Computed values

compound & symmetry & case & theory & result \\
\hline
Zr3NiO & Cmcm, No. 63 & - & r²SCAN & 300 K resistivity of 8-nm-wide square nanowires from r2SCAN, corrected for spin-orbit interaction where applicable 60.5 μΩ cm; Drude relaxation time at 300 K (r2SCAN, with any spin-orbit correction) 6.8 fs; r2SCAN Ziman electron-phonon resistivity at 77 K, SOC-corrected where applicable 10.81 μΩ cm; r2SCAN plasma energy including any spin-orbit correction 3.29 eV; phonon-limited TCR at 300 K (r2SCAN, including any SOC correction) 0.364 % per K; resistivity anisotropy ρ_max/ρ_min (r2SCAN, with any spin-orbit correction) 1.72 \\
SbCl5 & P6_3/mmc, No. 194 & - & HSE06 with spin-orbit coupling where it matters, at 300 K & electron density-of-states effective mass (HSE06) 0.47 m0 \\
AcVO4 & I4_1/amd, No. 141 & - & r2SCAN+rVV10 & bulk modulus B0 111 GPa \\
Bi4Te5S & R-3m & temperature: 600, bands: hse06, carriers: holes, doping: 19 & strained cells' levels (r2SCAN, without spin-orbit coupling) & DP constant for holes 4.3 eV \\